NaAg₂Bi₃ZrS₈ [C2/m, No. 12] by r²SCAN+rVV10 (remark: doubtful: it includes the strain energy of another functional's geometry) -> formation energy -0.81 eV/atom
C40 tungsten disilicide, substitutional Cu on the Si site, 1 out of 18 by vdW-DF3-opt1 (remark: doubtful: it includes the strain energy of another functional's geometry) -> substitution energy -0.06 eV
CaPbCu2As2F2 [Imma] by HSE06 -> computed band gap 0.00 eV
ordered Cd₀.₂Zn₀.₈O [I4̄, No. 82] by PBEsol (remark: doubtful: two programs disagree under PBEsol) -> median energy of the optical transitions 2.822 eV
Ta₄Cr₇Mo [C222₁, No. 20], middle pair by HISS (remark: doubtful: it includes the strain energy of another functional's geometry) -> interaction energy of the pair (negative for attraction) -0.041 eV
KBr₂ [C2/m, No. 12] by PBEsol -> computed band gap 2.16 eV
MgMnSe₂ [P4̄m2, No. 115] by PBEsol -> largest spin moment on one atom 4.278 μB, magnetocrystalline anisotropy (positive for an easy axis) 0.026 meV/atom, magnetocrystalline anisotropy per volume (positive for an easy axis) 0.164 MJ/m³, orbital moment of the most magnetic element 0.012 μB
LaLuRh₅B₄ [Fmm2, No. 42] by PET-OMAD-S (machine-learned potential) -> transverse speed of sound in a polycrystal 2.705 km/s, elastic Debye temperature 379.3 K
Y₃N₂(112̄0) surface [R3̄m, No. 166], film thickness 3.5 Å by GAM -> density of states within about 0.2 eV of the Fermi level 0.953 states/eV per atom
In4NAs3 [P-4m2], Si substituting for N, 1 in 4 by PBEsol -> substitution energy -0.04 eV
ordered CoSi₀.₅Ge₀.₅ [Cm, No. 8] by LDA (remark: doubtful: it includes the strain energy of another functional's geometry) -> energy of mixing from CoGe and CoSi in the C2/m structure 16.07 meV/atom
CaYAgIn [F-43m], neutral Y-on-Ca antisite, 32-atom cell, from the pure elements by HSE06 (remark: doubtful: it includes the strain energy of another functional's geometry) -> formation energy -0.39 eV